compound, symmetry, functional, remark, result
Nb3Sr2BaO9, P-3m1, LDA, doubtful: it includes the strain energy of another functional's geometry, heat of formation -3.23 eV/atom
NiFeVGe, F-43m, SevenNet-l3i5 (machine-learned potential), -, frequency of the lowest Γ-point optical mode (negative values denote imaginary frequencies) 118.0 cm-1